- glassy In₂O₃, O atom (bonded to 4 In; 3.10 Å from the defect) at interstitial H (charge +1; as a hydroxyl; nearest metals In at 2.4 Å, In at 2.7 Å, In at 2.7 Å, In at 2.8 Å and In at 2.8 Å): HSE06 on r2SCAN geometries (remark: such values missed their lab check; a learned potential made the glass) ¹⁷O quadrupolar coupling constant C_Q 2.14 MHz